Computed values

formula	space group	system	method	calculated smallest valence-to-conduction band gap at the same k-point [eV]
Al3Ga2Sc3N8	Cm	-	DFT (LDA)	1.502
BaSb2O6	P-31m	-1.2% isotropic strain within the (11-20) plane	HSE06@PBE	4.830
NiKCsF6	F-43m	-	GW (G0W0 from PBEsol)	5.312
PF5	P63/mmc	keeping the AsF5 lattice	HSE06@PBE	9.977